Computed values

According to DFT (r2SCAN), a neutral F interstitial in CsScHgF6 [P312] (27-atom cell) has a net spin moment of the cell of 1 μB and a largest spin moment on one atom of 0.308 μB. According to DFT-PBEsol, a neutral H interstitial in CsAgZrF6 [P312] (27-atom cell) has a net spin moment of the cell of 1 μB and a largest spin moment on one atom of 0.169 μB. At the mBEEF level, potassium at the calcium position (K_{Ca}) (site 1 of 2) in tricalcium divanadate [C2/m] (8.33% K doping) (remark: doubtful) shows a net spin moment of the cell of 0.420 μB and a largest spin moment on one atom of 0.031 μB. At the PBEsol+U level, a neutral S vacancy (next to 3 Cr and 1 Zn) in MnZnCr4S8 [F-43m] (28-atom cell) (remark: doubtful: the moment doesn't fit the electron count, so bands are partly filled on this k-mesh) shows a net spin moment of the cell of 15.08 μB and a largest spin moment on one atom of 4.456 μB. According to DFT-PBEsol, tungsten at the magnesium position (WMg) in dimagnesium tricarbide [C2/m] (on 1 of 16 sublattice sites) (remark: doubtful: the moment doesn't fit the electron count, so bands are partly filled on this k-mesh) has a net spin moment of the cell of 0.893 μB and a largest spin moment on one atom of 0.388 μB. At the r2SCAN+D3(BJ) level, hafnium at the bismuth position (HfBi) in RhBiF₆ [R3̄] (on 1 of 4 sublattice sites) shows a net spin moment of the cell of 1 μB and a largest spin moment on one atom of 0.262 μB. At the r2SCAN+rVV10 level, Br substituting for O in antiperovskite Ba3SnO [Pm-3m] (1 in 8) (remark: doubtful) shows a net spin moment of the cell of 0.000 μB and a largest spin moment on one atom of 0.000 μB. At the hybrid DFT (HSE06) level, the neutral copper interstitial (Cuᵢ) in americium(III) oxychloride [P4/nmm] (periodic cell with 24 atoms) shows a net spin moment of the cell of 49 μB and a largest spin moment on one atom of 5.448 μB. At the hybrid DFT (HSE06) level, iron at the vanadium position (Fe_{V}) in lacunar spinel GaV₄Se₈ [F4̄3m] (25% Fe doping) shows a net spin moment of the cell of 4 μB and a largest spin moment on one atom of 2.957 μB. At the HSE12s level, Cr substituting for Ge in Y5Ge3 [P63/mcm] (1 in 12) (remark: doubtful) shows a net spin moment of the cell of 4.718 μB. At the DFT (r2SCAN) level, a neutral In vacancy (site 1 of 2) in RbScIn2Cl6 [R3] (30-atom cell) shows a net spin moment of the cell of 1 μB and a largest spin moment on one atom of 0.405 μB. According to DFT (r2SCAN), copper at the indium position (CuIn) in thortveitite-type indium digermanate (on 1 of 6 sublattice sites) has a net spin moment of the cell of 2 μB and a largest spin moment on one atom of 1.054 μB. According to DFT (LDA), Mg substituting for Ag (site 1 of 2) in AgCrTiS4 [P2/m] (1 in 4) (remark: doubtful: the moment doesn't fit the electron count, so bands are partly filled on this k-mesh) has a net spin moment of the cell of 11.48 μB and a largest spin moment on one atom of 2.828 μB. At the WC level, hafnium at the calcium position (HfCa) in tetragonal calcium wolframate (10% Hf doping) shows a net spin moment of the cell of 2 μB and a largest spin moment on one atom of 0.268 μB. According to vdW-DF2, lead at the gallium position (PbGa) in β-copper(I) gallium oxide (on 1 of 8 sublattice sites) (remark: doubtful) has a net spin moment of the cell of 0.000 μB and a largest spin moment on one atom of 0.000 μB. At the MS-B86bl level, fluorine at the oxygen position (FO) (5-fold site) in Rb₂Sb₂Al₂O₇ [P3̄m1] (on 1 of 14 sublattice sites) shows a net spin moment of the cell of 1 μB and a largest spin moment on one atom of 0.302 μB. According to DFT (r2SCAN), a neutral Rb interstitial in RbMg4Sb3 [R-3m] (32-atom cell) (remark: doubtful: the moment doesn't fit the electron count, so bands are partly filled on this k-mesh) has a net spin moment of the cell of 0.556 μB and a largest spin moment on one atom of 0.036 μB. According to hybrid DFT (HSE06), molybdenum at the vanadium position (Mo_{V}) in rutile vanadium(IV) oxide (on 1 of 8 sublattice sites) has a net spin moment of the cell of 9 μB and a largest spin moment on one atom of 1.610 μB. According to DFT (r2SCAN), B substituting for Zn (site 2 of 2) in Zn3Ta2O8 [C2/c] (1 in 6) has a net spin moment of the cell of 1 μB and a largest spin moment on one atom of 0.319 μB. According to DFT-PBEsol, Sr substituting for K in K2B2S7 [P-1] (1 in 8) has a net spin moment of the cell of 1 μB and a largest spin moment on one atom of 0.220 μB. At the DFT (r2SCAN) level, lithium at the nickel position (LiNi) in Ni₃Cs₂S₄ [P6₃/mmc] (on 1 of 12 sublattice sites) (remark: doubtful: the moment doesn't fit the electron count, so bands are partly filled on this k-mesh) shows a net spin moment of the cell of 0.871 μB and a largest spin moment on one atom of 0.255 μB. According to PBEsol+U, molybdenum at the magnesium position (MoMg) in rock-salt magnesium selenide (on 1 of 27 sublattice sites) (remark: doubtful: the moment doesn't fit the electron count, so bands are partly filled on this k-mesh) has a net spin moment of the cell of 2.706 μB and a largest spin moment on one atom of 2.107 μB. At the rVV10 level, arsenic at the sulfur position (AsS) (site 4 of 6) in SnHfS₃Se [P3m1] (on 1 of 18 sublattice sites) shows a net spin moment of the cell of 0.936 μB and a largest spin moment on one atom of 0.243 μB. According to DFT-PBEsol, platinum at the vanadium position (Pt_{V}) in gurimite (barium orthovanadate) (on 1 of 4 sublattice sites) has a net spin moment of the cell of 1 μB and a largest spin moment on one atom of 0.300 μB.